Simulation summary

At the r2SCAN+U level, Mn<sub>4</sub>Y<sub>8</sub>Ba<sub>5</sub>O<sub>21</sub> [I4/m] shows a maximum magnetic moment on an individual atom of 3.97 Bohr magnetons, a magnetization of 0.00 T and an energetic preference for ferromagnetism over the lowest-lying alternative ordering of -5 meV per magnetic atom.
According to DFT-r2SCAN, titanium monosulfide (TiS) [P4/nmm] (remark: the magnetic order is undecided) has a maximum magnetic moment on an individual atom of 0.22 Bohr magnetons, a magnetization of 0.10 T, a magnitude of the spin polarisation of the Fermi-level density of states of 10 % and an energetic preference for ferromagnetism over the lowest-lying alternative ordering of 2 meV per magnetic atom.
At the DFT-r2SCAN level, NbZr<sub>4</sub>Ca<sub>7</sub>O<sub>16</sub> [Cm] (remark: the magnetic order is undecided) shows a maximum magnetic moment on an individual atom of 1.27 Bohr magnetons, a magnetization of 0.00 T and an energetic preference for ferromagnetism over the lowest-lying alternative ordering of -15 meV per magnetic atom.
At the DFT-r2SCAN level, IrPuGe<sub>2</sub> [Immm] shows a maximum magnetic moment on an individual atom of 4.94 Bohr magnetons, a magnetization of 0.00 T, a magnitude of the spin polarisation of the Fermi-level density of states of 0.00 % and an energetic preference for ferromagnetism over the lowest-lying alternative ordering of -51 meV per magnetic atom.
At the DFT-r2SCAN level, Co<sub>6</sub>Ca<sub>4</sub>Ba<sub>2</sub>I<sub>3</sub> [P-6m2] (remark: the magnetic order is undecided) shows a maximum magnetic moment on an individual atom of 1.76 Bohr magnetons, a magnetization of 0.07 T, a magnitude of the spin polarisation of the Fermi-level density of states of 6 % and an energetic preference for ferromagnetism over the lowest-lying alternative ordering of 0.0 meV per magnetic atom.
According to DFT-r2SCAN, InSr<sub>3</sub>O [Pm-3m] has a maximum magnetic moment on an individual atom of 0.25 Bohr magnetons, a magnetization of 0.00 T, a magnitude of the spin polarisation of the Fermi-level density of states of 0.00 % and an energetic preference for ferromagnetism over the lowest-lying alternative ordering of -11 meV per magnetic atom.
At the DFT-r2SCAN level, Ir<sub>2</sub>CdO<sub>6</sub> [P-31m] (remark: the magnetic order is undecided) shows a maximum magnetic moment on an individual atom of 0.69 Bohr magnetons and a magnetization of 0.00 T.
At the PBE0 level, NiCa<sub>7</sub>Sr<sub>24</sub>O<sub>32</sub> [R3m] (remark: the magnetic order is undecided) shows a maximum magnetic moment on an individual atom of 1.59 Bohr magnetons and a magnetization of 0.02 T.
According to PBE0, Sr3Mg8Sc(PO4)8 [P3] (remark: the magnetic order is undecided) has a maximum magnetic moment on an individual atom of 0.56 Bohr magnetons and a magnetization of 0.02 T.
At the DFT-r2SCAN level, AlMgSc<sub>3</sub> [Cmcm] shows a maximum magnetic moment on an individual atom of 0.39 Bohr magnetons, a magnetization of 0.10 T, a magnitude of the spin polarisation of the Fermi-level density of states of 1 % and an energetic preference for ferromagnetism over the lowest-lying alternative ordering of 7 meV per magnetic atom.
According to r2SCAN+U, BaV<sub>2</sub>O<sub>10</sub>As<sub>2</sub> [P2<sub>1</sub>/c] has a maximum magnetic moment on an individual atom of 0.72 Bohr magnetons, a magnetization of 0.00 T and an energetic preference for ferromagnetism over the lowest-lying alternative ordering of -1 meV per magnetic atom.
At the DFT-r2SCAN level, GaOsO4 [I41md] shows a maximum magnetic moment on an individual atom of 1.19 Bohr magnetons, a magnetization of 0.00 T and an energetic preference for ferromagnetism over the lowest-lying alternative ordering of -162 meV per magnetic atom.